r²SCAN+rVV10 predicts that triclinic B4P4H16F4 [P1] has a net magnetic moment of 0.00 μB/atom.